At the GFN1-xTB (tight binding) level, Mo3WS8 (space group Pmm2) (biaxial ε∥ = +2.4%, (001) plane) (remark: doubtful: it relaxed to a cell whose proportions differ from the given one's by over 8%) shows an effective mass of electrons of 0.82 m_0.

According to r2SCAN, SnSiO4 (space group I4_1md) (biaxial ε∥ = +1.2%, (001) plane) has an effective mass of electrons of 0.30 m_0.

At the PBEsol level, Ga5P4As (space group Cm) (remark: doubtful) shows an effective mass of electrons of 0.30 m_0.

At the PBEsol level, Zn3Cd2MgSe6 (space group P31m) shows an effective mass of electrons of 0.10 m_0.

At the optB88-vdW level, TiSiC2 (space group P6_3mc) shows an effective mass of electrons of 0.70 m_0.

At the PBEsol level, WO3 (space group Cmcm) (uniaxially strained by -3% along [100]) shows an effective mass of electrons of 0.35 m_0. As measured, unstrained WO3 (P21/c) has an electron mass of 0.9 m_e (298 K, approximate value).

According to r²SCAN+rVV10, Hf2PbBaO6 (space group P4/mmm) (under 7.5 GPa pressure) has an effective mass of electrons of 0.79 m_0.

According to AM05, MoTiN2F4 (space group Amm2) (remark: doubtful) has an effective mass of electrons of 0.61 m_0.

According to PBE+D3(BJ), GaIn3Se4 (space group P3m1) has an effective mass of electrons of 0.08 m_0.

At the RPBE level, NbTaNa2O6 (space group P4/mmm) (remark: doubtful) shows an effective mass of electrons of 0.41 m_0.

At the PBEsol level, Sc3GaO6 (space group R3) shows an effective mass of electrons of 1.76 m_0.

At the PBEsol level, MnRb2Te2 (space group Ibam) ([001], [100] shear strain component = +3%) (remark: doubtful) shows an effective mass of electrons of 5.01 m_0.

According to LDA, Si5GeN8 (space group Pm) (biaxial ε∥ = -1.5%, (001) plane) has an effective mass of electrons of 0.83 m_0.

At the r2SCAN level, Sn2ZrTiO6 (space group Pmm2) (-1.5% uniaxial strain along [010]) (remark: doubtful) shows an effective mass of electrons of 1.50 m_0.

According to optB88-vdW, InBGaAl2N5 (space group R3m) has an effective mass of electrons of 0.29 m_0.

At the PBE level, HfGeO4 (space group Cmmm) shows an effective mass of electrons of 0.36 m_0.